DFT results

Crystal	System	Method	net restoring force F acting on the recoiling SiCl at 108.08 fs [eV/Å]	net restoring force F acting on the recoiling SiCl at 134.48 fs [eV/Å]
Si<sub>0.5</sub>Ge<sub>0.5</sub>(100)-(2×1):H, one H per dimer atom, with an Cl areal density of 3.3 nm⁻² replacing H	recoil ejection of SiCl from the surface, kick along the outward normal to the group SiCl as a whole, which has 2 Si-Si and 1 Si-Ge bonds to the surface and whose Si lies 2.00 Å below the highest atom, 1.22 nm² cell at 0 K, one trajectory after a recoil of 9.558 eV	r²SCAN molecular dynamics	0.54	0.35